compound; space group; functional; result
TaNiSi4; R-3m; SCAN+rVV10; average DOS within approximately ±0.2 eV of the Fermi level 0.408 states/eV per atom
IrPdZnGa; F-43m; LDA; "average DOS within approximately ±0.2 eV of the Fermi level 0.394 states/eV per atom; Fermi-surface average of vF 6.183 10⁵ m/s"
TiWGe; P4/nmm, tetragonal; HSE06; average DOS within approximately ±0.2 eV of the Fermi level 0.489 states/eV per atom
ZnPtAs; F4̄3m, cubic; HSE03+SOC; "average DOS within approximately ±0.2 eV of the Fermi level 0.325 states/eV per atom; Fermi-surface average of vF 8.515 10⁵ m/s; G_Hill 13.53 GPa; VRH Young's modulus 39.22 GPa; second-order elastic constant C11 146.1 GPa; second-order elastic constant C12 121.7 GPa"
TaW₂Mo; Imm2, orthorhombic; HSE06; "average DOS within approximately ±0.2 eV of the Fermi level 0.298 states/eV per atom; Fermi-surface average of vF 8.864 10⁵ m/s"
HfZrCdAg; P4mm, tetragonal; HISS; "average DOS within approximately ±0.2 eV of the Fermi level 0.259 states/eV per atom; Fermi-surface average of vF 6.430 10⁵ m/s"
HfTiS3Se; Cm; LDA; average DOS within approximately ±0.2 eV of the Fermi level 0.142 states/eV per atom
ordered Zr₀.₅Hf₀.₅Ir₃; P4/mmm, tetragonal; MN15-L; average DOS within approximately ±0.2 eV of the Fermi level 0.630 states/eV per atom